Relaxed structures from a DFT study of Al on Ge's site next to Y on Ge's site in GeO2 (P3121)

They can include metastable forms and reference structures, such as a clean host or a free molecule. Learned potentials proposed many of the starting structures, and made any amorphous part.

A periodic cell (AlGe40O84Y), relaxed in HSE06:
126
Lattice="-2.533 4.3873 -11.3955 12.6649 -4.3873 0 -10.1319 -8.7745 0" pbc="T T T"
Ge 1.395 -6.321 -11.378
Ge 3.961 -2.024 -11.333
Ge -3.684 2.369 -11.339
O -1.923 -0.518 -10.994
O -4.317 -4.866 -10.909
O -9.28 -4.806 -10.909
O 0.728 -4.807 -10.854
O 3.295 -0.498 -10.852
O 8.34 -0.473 -10.868
O -6.584 -0.458 -10.759
O -1.375 -3.096 -10.151
O -3.774 -7.456 -10.07
O -6.322 -3.105 -10.064
O 1.262 1.274 -10.053
O 1.339 -7.433 -10.042
O 4.052 -3.06 -9.934
O -3.723 1.347 -9.927
Ge -10.277 -4.35 -9.556
Ge -5.288 -4.395 -9.534
Ge -0.325 -4.336 -9.548
Ge -2.694 0 -9.513
Ge 2.314 0.006 -9.502
Ge 7.406 0.062 -9.502
Ge 5.142 -4.301 -9.378
O -1.085 3.055 -9.085
O -6.338 -5.663 -8.973
O -1.333 -5.634 -8.989
O 1.302 -1.306 -8.972
O -3.754 -1.248 -8.928
O 6.382 -1.18 -8.854
O 4.069 -5.553 -8.819
O -1.583 0.448 -8.25
O -1.683 -8.243 -8.203
O -9.296 -3.859 -8.202
O -4.294 -3.9 -8.191
O 0.623 -3.886 -8.163
O 3.359 0.454 -8.184
O 6.137 -3.74 -8.021
Ge -0.955 1.991 -7.7
Ge -6.171 -6.782 -7.647
Ge 4.005 -6.763 -7.575
Ge -1.201 -6.689 -7.613
Ge -3.694 -2.378 -7.605
Ge 1.298 -2.386 -7.613
Ge 6.389 -2.117 -7.398
O -4.504 -6.91 -7.183
O 0.713 1.73 -7.197
O 0.433 -6.969 -7.07
O -2.071 -2.655 -7.052
O 2.88 -2.752 -7.005
O -7.07 -2.699 -6.966
O 0.819 -10.461 -6.363
O 7.832 -1.812 -6.315
O 0.432 -1.738 -6.254
O -6.988 -6.247 -6.201
O 3.033 -6.221 -6.224
O -2.069 -6.139 -6.211
O -4.574 -1.722 -6.249
O 5.247 -1.601 -6.23
Ge -8.655 -6.444 -5.755
Ge 1.393 -6.455 -5.723
Ge 6.483 -6.364 -5.651
Ge -3.746 -6.319 -5.721
Ge -1.189 -2.011 -5.69
O -2.442 -9.316 -5.621
Ge 3.697 -2.059 -5.637
O 3.504 -9.259 -5.17
O -4.33 -4.754 -5.203
O 5.795 -4.835 -5.178
O -1.797 -0.495 -5.137
O 3.09 -0.525 -5.121
O 0.865 -4.956 -5.048
Y -0.41 -9.916 -4.839
O 1.248 -7.789 -4.543
O -8.921 -7.454 -4.353
O -3.993 -7.38 -4.398
O -1.219 -3.138 -4.362
O 3.722 -3.172 -4.303
O -6.246 -2.991 -4.239
Al -3.19 -8.827 -3.979
O 9.142 -2.953 -4.034
Ge 2.497 -8.832 -3.835
Ge -5.268 -4.359 -3.788
Ge -0.214 -4.422 -3.782
Ge 4.815 -4.425 -3.793
Ge 9.966 -4.399 -3.718
Ge 2.191 0.019 -3.743
O 1.381 -10.108 -3.295
O 3.851 -5.778 -3.264
O -1.286 -5.693 -3.311
O -6.357 -5.609 -3.259
O 6.162 -1.351 -3.215
O -3.7 -1.349 -3.221
O 1.185 -1.273 -3.176
O -1.66 -8.417 -3.101
O 3.336 -8.33 -2.424
O -6.907 -8.241 -2.44
O 11.109 -4.056 -2.408
O -4.27 -3.967 -2.409
O 5.795 -4.004 -2.421
O 0.765 -3.94 -2.425
Ge -1.21 -6.996 -2.159
Ge 1.42 -11.242 -1.899
Ge -6.27 -6.712 -1.915
Ge -3.65 -2.433 -1.868
Ge 1.349 -2.403 -1.861
Ge 6.388 -2.441 -1.917
Ge 3.928 -6.786 -1.847
O 0.429 -7.143 -1.537
O 3.057 -11.338 -1.355
O -4.648 -6.968 -1.362
O 8.032 -2.664 -1.379
O 2.999 -2.609 -1.359
O -2.041 -2.713 -1.27
O 5.508 -7.098 -1.207
O -2.072 -6.484 -0.726
O 0.437 -10.54 -0.649
O 2.895 -6.162 -0.601
O -7.115 -6.06 -0.533
O 8.094 -6.149 -0.55
O 5.562 -1.857 -0.495
O 0.482 -1.792 -0.484
Ge 1.233 -6.434 -0.151
Ge -1.189 -10.793 -0.057
Ge -3.666 -6.42 -0.035
Ge 3.912 -2.004 0

A periodic cell (AlGe40O84Y, charge -1, net moment 1 μB), relaxed in HSE06:
126
Lattice="-2.533 4.3873 -11.3955 12.6649 -4.3873 0 -10.1319 -8.7745 0" pbc="T T T"
Ge -1.139 -1.996 -11.368
Ge -3.668 2.391 -11.355
O -9.251 -4.81 -10.907
O -6.952 -0.477 -10.879
O 3.272 -0.5 -10.868
O 0.769 -4.883 -10.816
O -4.268 -4.844 -10.835
O -1.706 -0.455 -10.812
O 8.381 -0.476 -10.771
O 1.296 -7.536 -10.076
O 3.649 -3.162 -10.098
O -6.322 -3.081 -10.068
O 1.311 1.304 -10.07
O -3.758 -7.452 -10.029
O -1.242 -3.103 -10.025
O -3.697 1.307 -10.002
Ge -10.297 -4.421 -9.57
Ge -5.292 -4.367 -9.513
Ge -0.236 -4.407 -9.475
Ge 4.688 -4.437 -9.539
Ge 2.316 0.007 -9.502
Ge 7.319 -0.018 -9.462
Ge -2.682 0.02 -9.442
O -1.084 2.955 -9.133
O 3.712 -5.764 -8.984
O -1.273 -5.703 -8.952
O -6.342 -5.645 -8.974
O 6.214 -1.282 -9.022
O -3.727 -1.269 -8.924
O 1.272 -1.264 -8.933
O 5.636 -3.949 -8.179
O 3.357 0.476 -8.186
O -9.386 -3.974 -8.149
O -4.321 -3.885 -8.15
O 0.739 -3.911 -8.12
O -1.654 0.454 -8.109
O -1.884 -8.312 -8.042
Ge 6.375 -2.444 -7.709
Ge -0.946 1.997 -7.669
Ge -6.201 -6.753 -7.634
Ge 3.861 -6.819 -7.602
Ge -1.263 -6.747 -7.555
Ge -3.703 -2.366 -7.575
Ge 1.346 -2.368 -7.586
O 7.991 -2.657 -7.265
O 0.715 1.714 -7.18
O -4.555 -6.924 -7.121
O -7.167 -2.638 -7.055
O 2.977 -2.624 -7.053
O 0.374 -7.02 -7.034
O -2.087 -2.636 -6.997
O 0.834 -10.41 -6.351
O 2.948 -6.206 -6.255
O 5.535 -1.784 -6.305
O -4.641 -1.733 -6.252
O -7.032 -6.152 -6.222
O -2.139 -6.047 -6.228
O 0.446 -1.748 -6.232
Ge -8.685 -6.407 -5.739
Ge 1.321 -6.444 -5.692
Ge 6.397 -6.376 -5.705
Ge -3.783 -6.299 -5.678
Ge -1.179 -1.99 -5.655
Ge 3.92 -2.002 -5.721
Y 9.017 -1.812 -5.672
O 3.389 -9.263 -5.155
O 5.761 -4.845 -5.195
O -4.378 -4.727 -5.199
O 3.313 -0.463 -5.185
O 0.772 -4.905 -5.109
O -1.796 -0.484 -5.077
O -1.786 -8.625 -4.862
O 1.252 -7.591 -4.383
O -8.834 -7.492 -4.382
O -4.034 -7.331 -4.331
O -1.222 -3.098 -4.311
O 3.804 -3.074 -4.35
O -6.353 -3.029 -4.308
O 8.88 -3.161 -4.107
Ge 2.324 -8.85 -3.841
Ge -0.211 -4.394 -3.763
Ge 4.823 -4.373 -3.805
Ge -5.336 -4.347 -3.795
Ge 2.331 0.002 -3.827
Ge 9.885 -4.447 -3.678
Al -3.031 -8.499 -3.554
O 1.296 -10.149 -3.297
O 3.775 -5.659 -3.266
O 1.31 -1.29 -3.273
O 6.365 -1.26 -3.263
O -6.388 -5.622 -3.249
O -1.251 -5.65 -3.19
O -3.734 -1.437 -3.201
O -6.821 -8.284 -2.471
O 3.259 -8.315 -2.467
O 5.839 -3.926 -2.469
O -4.332 -3.996 -2.408
O 10.968 -4.024 -2.353
O 0.797 -3.907 -2.426
O -1.931 -8.184 -2.263
Ge 6.476 -2.375 -1.969
Ge 1.374 -11.212 -1.904
Ge 3.881 -6.781 -1.938
Ge -6.23 -6.743 -1.925
Ge 1.387 -2.361 -1.902
Ge -1.188 -6.718 -1.808
Ge -3.694 -2.485 -1.827
O 3.023 -11.375 -1.374
O -4.591 -6.995 -1.389
O 5.524 -7.012 -1.42
O 3.017 -2.603 -1.359
O 0.461 -6.973 -1.314
O -2.07 -2.699 -1.252
O 8.073 -2.668 -1.328
O 0.474 -10.531 -0.574
O 5.594 -1.796 -0.566
O 0.462 -1.704 -0.581
O -7.12 -6.15 -0.545
O 3.024 -6.185 -0.542
O 8.041 -6.234 -0.499
O -2.077 -6.007 -0.475
Ge -1.158 -10.771 -0.009
Ge 3.913 -10.79 0
Ge -3.713 -6.359 -0.014
Ge 6.383 -6.426 -0.022
Ge 3.966 -1.992 -0.03

A periodic cell (AlGe40O84Y, charge -2), relaxed in HSE06:
126
Lattice="-2.533 4.3873 -11.3955 12.6649 -4.3873 0 -10.1319 -8.7745 0" pbc="T T T"
Ge -6.188 -2.057 -11.358
Ge -3.627 -6.509 -11.301
O 8.246 0.096 -11.308
O -1.881 -0.402 -10.974
O -9.345 -4.851 -10.851
O 0.772 -4.852 -10.856
O -4.327 -4.956 -10.848
O -6.755 -0.501 -10.815
O 3.314 -0.459 -10.834
O -6.333 -3.193 -10.055
O -1.257 -3.055 -10.086
O 3.839 -3.107 -10.078
O 1.304 -7.481 -10.04
O 8.475 -2.011 -10.018
O 1.281 1.289 -10.046
O -3.661 -7.502 -9.9
Ge 7.579 -0.207 -9.693
Y -3.195 0.459 -9.555
Ge -5.285 -4.473 -9.491
Ge -10.334 -4.386 -9.491
Ge -0.261 -4.355 -9.535
Ge 4.892 -4.361 -9.501
Ge 2.3 -0.001 -9.494
O -1.261 -5.669 -8.992
O 1.286 -1.311 -8.977
O -6.345 -5.746 -8.942
O 3.854 -5.635 -8.938
O -4.132 -1.304 -8.87
O 6.235 -1.089 -8.886
O -1.17 3.091 -8.904
O -1.567 -8.422 -8.309
O -9.328 -3.882 -8.156
O 0.748 -3.916 -8.174
O 5.886 -3.832 -8.179
O -4.339 -4.017 -8.104
O 3.227 0.446 -8.088
O -1.831 0.584 -7.972
Ge -1.158 -6.858 -7.714
Ge -6.227 -6.812 -7.576
Ge 3.915 -6.738 -7.592
Ge -3.805 -2.41 -7.631
Ge 1.343 -2.387 -7.611
Ge 6.438 -2.26 -7.644
Ge -1.113 2.035 -7.498
O 0.481 -6.995 -7.111
O -2.13 -2.626 -7.137
O 8.088 -2.561 -7.117
O -4.615 -7.101 -7.018
O -7.124 -2.589 -7.036
O 2.975 -2.62 -7.043
O 0.539 1.834 -6.98
O -2.063 -6.276 -6.325
O 2.987 -6.123 -6.252
O 0.414 -1.769 -6.278
O 0.509 -10.373 -6.19
O -7.062 -6.129 -6.2
O 5.544 -1.789 -6.217
O -4.573 -1.915 -6.123
Ge -1.24 -2.014 -5.782
Ge 8.998 -1.944 -5.751
Ge -3.677 -6.444 -5.713
Ge 1.342 -6.384 -5.735
Ge 3.903 -2.004 -5.702
Ge 6.439 -6.426 -5.646
Ge -8.69 -6.336 -5.633
O -1.816 -9.221 -5.189
O -4.262 -4.903 -5.151
O 0.728 -4.857 -5.185
O -1.816 -0.488 -5.191
O 3.373 -9.184 -5.1
O 5.845 -4.883 -5.108
O 3.311 -0.465 -5.148
O 1.273 -7.48 -4.378
O -1.308 -3.118 -4.427
O 8.869 -3.056 -4.414
O -3.78 -7.494 -4.319
O -8.781 -7.437 -4.286
O -6.371 -3.183 -4.34
O 3.821 -3.098 -4.349
Ge 9.864 -4.368 -3.854
Ge -2.744 -8.784 -3.784
Ge 2.306 -8.749 -3.787
Ge -5.268 -4.42 -3.811
Ge -0.25 -4.357 -3.826
Ge 4.842 -4.38 -3.776
Ge 2.33 -0.005 -3.779
O 1.32 -10.072 -3.276
O -1.259 -5.657 -3.252
O 8.774 -5.596 -3.283
O 1.305 -1.296 -3.271
O -6.279 -5.717 -3.244
O 3.805 -5.668 -3.245
O 6.408 -1.319 -3.202
O 10.931 -3.888 -2.569
O -1.731 -8.295 -2.462
O -4.295 -3.887 -2.475
O 0.781 -3.885 -2.516
O -6.793 -8.335 -2.426
O 3.273 -8.273 -2.42
O 5.82 -3.918 -2.415
Ge -3.676 -2.337 -1.956
Ge 1.331 -11.151 -1.89
Ge -6.208 -6.793 -1.879
Ge -1.117 -6.764 -1.908
Ge 3.881 -6.743 -1.87
Ge 1.339 -2.363 -1.872
Ge 6.487 -2.413 -1.841
O -2.049 -2.458 -1.475
O 0.516 -7.004 -1.397
O 5.524 -6.988 -1.356
O 2.996 -2.626 -1.366
O 2.972 -11.4 -1.347
O -4.579 -7.015 -1.328
O 8.085 -2.734 -1.267
O 0.399 -10.37 -0.656
O -7.142 -6.16 -0.553
O 8.069 -6.153 -0.575
O 0.454 -1.716 -0.566
O -2.038 -6.179 -0.54
O 3.009 -6.113 -0.517
O 5.534 -1.768 -0.533
Al -1.243 -1.485 -0.269
Ge 3.885 -10.781 -0.003
Ge 6.451 -6.372 -0.016
Ge 1.332 -6.273 -0.009
Ge 3.894 -2.01 -0.011

A periodic cell (AlGe40O84Y, charge -2), relaxed in HSE06:
126
Lattice="-2.533 4.3873 -11.3955 12.6649 -4.3873 0 -10.1319 -8.7745 0" pbc="T T T"
Ge 1.352 -6.43 -11.385
Ge -3.705 -6.335 -11.387
Ge -6.185 -2.064 -11.345
O -1.749 -0.455 -11.081
O 8.265 -0.107 -11.053
O -4.354 -4.8 -10.873
O 3.3 -0.471 -10.855
O -9.364 -4.856 -10.831
O 0.786 -4.88 -10.85
O -6.792 -0.514 -10.847
O -1.224 -3.07 -10.107
O 3.849 -3.101 -10.084
O 1.285 1.287 -10.052
O -4.181 1.755 -10.111
O 1.273 -7.502 -10.017
O -3.811 -7.324 -9.968
O -6.384 -3.178 -10.021
Ge 7.388 0.089 -9.602
Ge -10.363 -4.41 -9.472
Ge -5.323 -4.445 -9.467
Ge -0.23 -4.357 -9.531
Ge 4.905 -4.356 -9.51
Ge 2.3 -0.007 -9.505
Y -3.074 0.145 -9.54
O -6.355 -5.768 -8.989
O -1.259 -5.64 -8.963
O 1.277 -1.302 -8.969
O 3.862 -5.62 -8.926
O -4.185 -1.533 -8.864
O 6.259 -1.084 -8.943
O -1.196 3.07 -8.88
O -1.761 -8.279 -8.194
O -9.351 -3.879 -8.15
O 0.766 -3.914 -8.165
O 5.894 -3.816 -8.189
O 3.261 0.436 -8.116
O -4.375 -4.148 -8.034
O -1.767 0.498 -7.904
Ge 6.488 -2.256 -7.689
Ge -6.217 -6.811 -7.601
Ge -1.177 -6.756 -7.626
Ge 3.913 -6.739 -7.597
Ge -3.825 -2.541 -7.56
Ge 1.342 -2.376 -7.601
Ge -1.113 1.991 -7.49
O 0.455 -6.988 -7.062
O -2.134 -2.665 -7.101
O 2.979 -2.605 -7.054
O 8.111 -2.515 -7.11
O -4.596 -7.078 -7.037
O -7.133 -2.613 -7.027
O 0.559 1.825 -7.003
O -2.082 -6.144 -6.26
O 2.99 -6.115 -6.256
O 0.404 -1.774 -6.267
O 5.558 -1.749 -6.285
O 0.529 -10.389 -6.179
O -7.046 -6.137 -6.219
O -4.581 -1.99 -6.071
Ge -1.245 -2.02 -5.753
Ge -8.675 -6.355 -5.654
Ge -3.71 -6.393 -5.705
Ge 1.358 -6.373 -5.708
Ge 3.932 -1.986 -5.734
Ge 9.012 -1.921 -5.736
Ge 6.418 -6.452 -5.629
O -1.781 -9.187 -5.168
O 0.736 -4.855 -5.155
O 3.32 -0.463 -5.154
O 3.37 -9.205 -5.136
O -4.331 -4.875 -5.136
O 5.863 -4.884 -5.129
O -1.808 -0.499 -5.134
O 1.305 -7.479 -4.363
O -1.326 -3.143 -4.42
O 3.849 -3.089 -4.385
O 8.862 -3.044 -4.412
O -3.79 -7.465 -4.329
O -8.763 -7.439 -4.293
O -6.433 -3.186 -4.307
Ge -2.759 -8.756 -3.797
Ge 2.333 -8.765 -3.808
Ge -5.306 -4.402 -3.769
Ge -0.256 -4.359 -3.8
Ge 4.852 -4.377 -3.805
Ge 9.836 -4.363 -3.829
Ge 2.336 -0.018 -3.78
O 1.317 -10.059 -3.27
O 3.835 -5.681 -3.271
O 8.719 -5.575 -3.283
O 1.295 -1.291 -3.265
O 6.351 -1.283 -3.26
O -6.292 -5.717 -3.204
O -1.247 -5.674 -3.225
O 3.349 -8.319 -2.467
O -4.307 -3.865 -2.461
O 0.772 -3.87 -2.502
O 10.839 -3.861 -2.497
O -6.779 -8.352 -2.429
O -1.772 -8.301 -2.441
O 5.817 -3.898 -2.438
Ge -3.673 -2.311 -1.956
Ge 1.334 -11.14 -1.896
Ge -6.198 -6.818 -1.861
Ge -1.113 -6.786 -1.886
Ge 3.964 -6.789 -1.927
Ge 6.427 -2.364 -1.893
Ge 1.294 -2.338 -1.843
O -2.033 -2.383 -1.55
O 0.527 -7.096 -1.419
O 5.603 -7.005 -1.4
O 2.967 -2.61 -1.368
O 2.963 -11.409 -1.341
O -4.562 -7.036 -1.323
O 8.053 -2.603 -1.338
O 0.425 -10.407 -0.605
O 3.091 -6.223 -0.552
O 8.09 -6.116 -0.566
O 5.503 -1.746 -0.557
O -7.137 -6.213 -0.526
O -2.021 -6.199 -0.507
O 0.425 -1.68 -0.542
Ge 1.409 -6.349 -0.081
Al -1.282 -1.712 -0.105
Ge 6.475 -6.374 -0.025
Ge 3.866 -2.008 -0.014

A periodic cell (AlGe40O84Y), relaxed in DD-r2SCAN (33.9% exact exchange):
126
Lattice="-2.4979 4.3265 -11.2657 12.4895 -4.3265 0 -9.9916 -8.653 0" pbc="T T T"
Ge 1.374 -6.216 -11.252
Ge 3.918 -1.973 -11.204
Ge -3.631 2.359 -11.215
O -1.907 -0.482 -10.879
O -4.278 -4.779 -10.804
O -9.172 -4.717 -10.791
O 8.203 -0.444 -10.756
O 0.695 -4.719 -10.749
O 3.24 -0.467 -10.738
O -6.5 -0.429 -10.649
O -1.379 -3.028 -10.037
O -3.738 -7.325 -9.947
O 1.306 -7.304 -9.917
O -6.251 -3.044 -9.945
O 1.233 1.279 -9.935
O 3.995 -2.991 -9.813
O -3.687 1.353 -9.811
Ge -10.16 -4.282 -9.444
Ge -5.236 -4.333 -9.431
Ge -0.347 -4.267 -9.448
Ge -2.678 0.009 -9.409
Ge 2.264 0.012 -9.396
Ge 7.28 0.071 -9.394
Ge 5.066 -4.231 -9.272
O -1.091 3.006 -8.981
O -6.259 -5.602 -8.877
O -1.332 -5.563 -8.898
O 1.268 -1.295 -8.881
O -3.719 -1.24 -8.842
O 6.265 -1.157 -8.751
O 4.013 -5.482 -8.727
O -1.665 -8.137 -8.112
O -4.245 -3.858 -8.098
O -9.181 -3.814 -8.102
O 0.598 -3.843 -8.073
O -1.579 0.432 -8.149
O 3.308 0.428 -8.086
O 6.063 -3.693 -7.931
Ge -6.074 -6.705 -7.561
Ge -0.933 1.952 -7.612
Ge 3.958 -6.676 -7.491
Ge -1.177 -6.6 -7.531
Ge -3.642 -2.352 -7.525
Ge 1.28 -2.363 -7.533
Ge 6.307 -2.089 -7.31
O -4.421 -6.823 -7.105
O 0.727 1.706 -7.133
O 0.442 -6.874 -6.993
O -2.029 -2.609 -6.987
O -6.951 -2.656 -6.896
O 2.854 -2.711 -6.942
O 0.859 -10.312 -6.266
O 7.75 -1.736 -6.283
O -4.495 -1.691 -6.174
O 0.439 -1.713 -6.178
O -6.871 -6.163 -6.126
O 3.009 -6.124 -6.149
O -2.023 -6.045 -6.137
O 5.194 -1.611 -6.122
Ge -8.528 -6.337 -5.698
Ge 1.384 -6.347 -5.657
Ge -3.684 -6.214 -5.657
O -2.437 -9.146 -5.581
Ge 6.399 -6.256 -5.586
Ge -1.174 -1.961 -5.631
Ge 3.637 -2.027 -5.57
O -4.28 -4.667 -5.154
O 3.464 -9.105 -5.121
O 5.697 -4.749 -5.123
O -1.79 -0.461 -5.097
O 3.031 -0.505 -5.073
O 0.833 -4.866 -5.005
Y -0.417 -9.738 -4.791
O 1.233 -7.659 -4.479
O -8.816 -7.331 -4.307
O -3.951 -7.253 -4.337
O -1.221 -3.07 -4.31
O 6.317 -7.257 -4.185
O 3.628 -3.128 -4.246
O 8.964 -2.892 -3.996
Al -3.178 -8.707 -3.938
Ge 2.465 -8.707 -3.791
Ge 4.716 -4.368 -3.75
Ge -0.234 -4.351 -3.744
Ge -5.213 -4.295 -3.748
Ge 9.791 -4.323 -3.696
Ge 2.134 0.023 -3.707
O 1.362 -9.972 -3.262
O -1.285 -5.624 -3.289
O 3.777 -5.722 -3.236
O -6.287 -5.538 -3.23
O 6.053 -1.358 -3.193
O -3.668 -1.339 -3.204
O 1.149 -1.268 -3.153
O -1.653 -8.317 -3.059
O 3.294 -8.237 -2.383
O -6.829 -8.137 -2.414
O 5.687 -3.968 -2.385
O 10.922 -4 -2.393
O -4.22 -3.921 -2.381
O 0.739 -3.897 -2.394
Ge -1.197 -6.906 -2.138
Ge 1.403 -11.093 -1.884
Ge -6.184 -6.628 -1.897
Ge -3.592 -2.404 -1.857
Ge 6.299 -2.425 -1.897
Ge 3.881 -6.706 -1.822
Ge 1.331 -2.377 -1.844
O 0.431 -7.034 -1.534
O -4.576 -6.874 -1.355
O 2.968 -2.566 -1.353
O 7.927 -2.638 -1.367
O 3.024 -11.194 -1.342
O -1.994 -2.667 -1.272
O 5.453 -6.992 -1.198
O -2.034 -6.385 -0.715
O 0.441 -10.389 -0.64
O 2.865 -6.072 -0.589
O 8.005 -6.056 -0.541
O -7.008 -5.972 -0.524
O 0.488 -1.755 -0.476
O 5.496 -1.82 -0.489
Ge 1.213 -6.321 -0.158
Ge -1.173 -10.628 -0.062
Ge -3.615 -6.315 -0.038
Ge 3.859 -1.955 -0.003

A periodic cell (AlGe40O84Y, charge -1, net moment 1 μB), relaxed in DD-r2SCAN (33.9% exact exchange):
126
Lattice="-2.4979 4.3265 -11.2657 12.4895 -4.3265 0 -9.9916 -8.653 0" pbc="T T T"
Ge -3.614 -6.277 -11.261
Ge 1.377 -6.302 -11.264
Ge -1.097 -1.944 -11.229
Ge -3.593 2.384 -11.231
O -9.125 -4.727 -10.787
O -6.859 -0.453 -10.765
O -4.195 -4.755 -10.703
O 0.763 -4.8 -10.695
O 3.238 -0.472 -10.748
O -1.672 -0.422 -10.682
O 8.274 -0.445 -10.647
O 1.273 -7.421 -9.954
O 3.597 -3.1 -9.977
O 1.311 1.313 -9.953
O -3.704 -7.335 -9.897
O -6.232 -3.019 -9.947
O -1.219 -3.039 -9.899
O -3.648 1.307 -9.895
Ge -10.165 -4.364 -9.459
Ge 4.607 -4.381 -9.436
Ge -5.222 -4.3 -9.397
Ge -0.235 -4.342 -9.363
Ge 2.285 0.012 -9.393
Ge -2.657 0.028 -9.329
Ge 7.217 -0.018 -9.345
O -1.083 2.903 -9.025
O 3.652 -5.705 -8.892
O -6.249 -5.581 -8.878
O -1.256 -5.634 -8.854
O 6.143 -1.291 -8.923
O -3.679 -1.264 -8.829
O 1.255 -1.252 -8.837
O 5.55 -3.921 -8.081
O 3.317 0.455 -8.082
O -9.259 -3.938 -8.047
O 0.734 -3.864 -8.016
O -4.265 -3.84 -8.038
O -1.639 0.437 -8
O -1.862 -8.21 -7.926
Ge 6.314 -2.446 -7.628
Ge -0.928 1.96 -7.572
Ge -6.098 -6.669 -7.543
Ge -1.237 -6.656 -7.461
Ge 3.821 -6.739 -7.515
Ge -3.637 -2.337 -7.482
Ge 1.347 -2.338 -7.496
O 7.922 -2.672 -7.211
O 0.722 1.695 -7.1
O 0.388 -6.915 -6.952
O -4.467 -6.827 -7.033
O -7.044 -2.601 -6.981
O 2.97 -2.573 -6.98
O -2.032 -2.587 -6.919
O 0.843 -10.257 -6.258
O 2.931 -6.115 -6.178
O -2.091 -5.936 -6.152
O 5.509 -1.766 -6.231
O -4.554 -1.699 -6.169
O 0.468 -1.71 -6.152
O -6.913 -6.057 -6.148
Ge -8.552 -6.297 -5.674
Ge 3.901 -1.951 -5.66
Ge 1.318 -6.333 -5.623
Ge 6.32 -6.268 -5.64
Ge -3.72 -6.179 -5.607
Ge -1.146 -1.934 -5.586
Y 8.878 -1.767 -5.609
O 3.346 -9.11 -5.098
O 0.763 -4.809 -5.054
O 5.674 -4.755 -5.147
O -4.327 -4.626 -5.145
O 3.287 -0.429 -5.138
O -1.778 -0.445 -5.024
O -1.755 -8.439 -4.82
O 1.235 -7.462 -4.321
O -8.71 -7.372 -4.331
O -3.983 -7.183 -4.259
O 3.76 -3 -4.293
O 6.213 -7.287 -4.248
O -1.203 -3.024 -4.25
O 8.717 -3.102 -4.039
Ge 2.287 -8.72 -3.793
Ge 4.753 -4.3 -3.759
Ge 2.302 0.007 -3.791
Ge -5.276 -4.273 -3.747
Ge -0.213 -4.321 -3.716
Ge 9.728 -4.376 -3.637
Al -2.994 -8.354 -3.498
O 1.276 -10.014 -3.259
O 1.303 -1.284 -3.251
O 6.297 -1.247 -3.251
O -1.231 -5.58 -3.158
O 3.723 -5.58 -3.227
O -6.31 -5.544 -3.211
O -3.688 -1.429 -3.175
O -6.72 -8.178 -2.441
O 3.216 -8.206 -2.429
O -4.269 -3.952 -2.375
O 0.786 -3.859 -2.386
O 5.771 -3.874 -2.438
O 10.803 -3.974 -2.321
O -1.89 -8.084 -2.217
Ge 6.423 -2.342 -1.958
Ge 1.371 -11.064 -1.878
Ge -6.126 -6.655 -1.904
Ge 3.848 -6.691 -1.913
Ge 1.393 -2.332 -1.883
Ge -1.146 -6.631 -1.782
Ge -3.621 -2.459 -1.808
O 3.01 -11.217 -1.367
O -4.499 -6.896 -1.38
O 5.48 -6.91 -1.411
O 3.011 -2.563 -1.353
O 0.491 -6.862 -1.3
O -2.005 -2.645 -1.255
O 7.999 -2.623 -1.309
O -4.439 -10.399 -0.572
O 0.492 -1.662 -0.572
O 0.504 -10.383 -0.548
O -6.993 -6.064 -0.528
O 3.019 -6.091 -0.521
O 7.964 -6.145 -0.485
O -2.019 -5.913 -0.462
Ge -3.642 -6.254 -0.015
Ge 6.318 -6.319 -0.021
Ge 3.941 -1.943 -0.037
